Calculated properties

When Na_Si in CoSi2 [Fm-3m, No. 225] is calculated with RPBE on r²SCAN geometries (remark: not checked against measurements), the solution energy of Na relative to bulk Na and bulk Si is 3.30 eV.
We ran HSE06-D3(BJ)//r²SCAN+rVV10 on the etch step (*Si)2(*SiH)SiF + HCl(g) → (*Si)(*SiH)SiClF + *SiH (HCl breaking the Si-Si back bond) on Si(100)-(2×1):H with one H on each dimer atom (1.18 nm² slab cell) (remark: r2SCAN+rVV10 missed its lab check on barriers) and found that its activation energy Ea, referenced to the adsorbed state is 1.44 eV, its energy of the TS referenced to the separated reactants is 1.14 eV, its activation energy of the reverse reaction is 1.51 eV and its maximum energy climb along the reaction path, from any state to a later one is 1.44 eV.
When the gas-phase DEA reaction RuHF2 + e⁻ → RuHF + F⁻ is calculated with B2GP-PLYP-D3(BJ)//ωB97X-D3(BJ) (remark: not checked against measurements; a ground state's spin is unsure), the thermochemical reaction threshold ΔE(0 K) is 1.42 eV.
When adsorbed SnCl4 on hydroxylated alpha-Al2O3(0001), 15.3 bridging OH/nm² (molecular adsorption, coverage 0.73 nm⁻²) is calculated with HSE06-D3//r²SCAN+rVV10 (remark: not checked against measurements; a bond of the surface opens), the energy of adsorption, negative when adsorption is favorable is -1.28 eV.
We ran LAK on r²SCAN geometries on an O atom (bonded to 2 In, 1 Ga and 1 Zn at 1.92 to 2.18 Å) in reduced-density amorphous InGaZnO4 (ρ = 5.53 g cm⁻³) (pristine structure from quench run 2) (remark: such values missed their lab check; a learned potential made the glass) and found that its ¹⁷O QCC (C_Q) is -2.29 MHz.
We ran r²SCAN+rVV10 on AlN(10-10), with one NH2 on each top Al and one H on each top N, after replacing 1.1 NH2 per nm² by F (0.93 nm² slab cell) and found that its broken back-bond count per simulation cell is 0.0.
We ran ωB97M-V/SMD//B3LYP-D4 on the intermediate in the aqueous cleavage of the Ge-O bond of GeH2(SiH3)-OH (a cluster model of SiGe) by H2O2 (keeping its O-O bond) (3 further explicit waters, etchant at 1 mol/L, associative path; at this point: adduct) and found that its Ge-O Wiberg bond order (bond to the leaving group) is 0.47, its intrinsic atomic orbital partial charge on the central germanium atom is 0.63 e and its net atomic charge of the leaving O from IAO population analysis is -0.90 e.
We ran HSE06 ΔSCF on r²SCAN geometries on the H_i–Al_Zr center in ordered Hf0.5Zr0.5O2 [Pc, No. 7] (polar orthorhombic phase, Hf and Zr in alternate (001) planes, charge -2, atom: Al with 6 O at 1.91 to 2.07 Å, part of the defect) (remark: such values missed their lab check, which had only other elements) and found that its Al 2p BE shift referenced to the aluminum-on-hafnium defect with charge -1 is -0.10 eV.
We ran ωB97X-D3(BJ) on the reactant complex of the gas-phase reaction HfI4 + Si(NH2)(OSiH3)3 → Hf(NHSi(OSiH3)3)I3 + HI (singlet; second reactant: a molecular model of an amino group on oxide; surface modeled: silicon oxynitride) and found that its r_Hf–I (bond cleaved in the reaction) is 2.76 angstrom, its hafnium-iodine bond order from Mayer analysis for the bond that the reaction breaks is 1.05, its r_H–N (bond cleaved in the reaction) is 1.01 angstrom, its hydrogen-nitrogen bond order from Mayer analysis for the bond that the reaction breaks is 0.89, its separation of the hafnium and nitrogen atoms between which the reaction forms a bond is 2.38 angstrom and its Hf-N Mayer bond order (bond formed by the reaction) is 0.48.
We ran PW6B95-D3(BJ)//ωB97X-D3(BJ) on an intermediate of the gas-phase ligand exchange Al(N(CH3)2)3 + AlH3 → AlH(N(CH3)2)2 + AlH2(N(CH3)2) (singlet, with both the old and the new bonds) (remark: not checked against measurements) and found that its relative enthalpy ΔH at 298 K (isolated reactants taken as zero) is -174.1 kJ mol⁻¹.
We ran HISS on a regular C-C bond near the SiO2/4H-SiC interface (polar faces, model 4) (1.1 Å into the 4H-SiC from interface 1, the Si face, (0001), of 4H-SiC against SiO2, total charge 0, reaction: C-C + H2 → C-H + H-C) (remark: one path at one site in one model; not checked against measurements) and found that its forward activation energy is 3.53 eV, its reverse reaction barrier is 4.03 eV and its energy of the final state relative to the initial state is -0.50 eV.
We ran RPBE//rev-vdW-DF2 on the formation of HI* and Zn* from ZnI* and H* on Mo(110) (remark: this method puts whole depositions too far uphill; a bond is so stretched that an adsorbate may be little more than its pieces) and found that its ΔEr (each adsorbed species calculated separately) is 2.10 eV.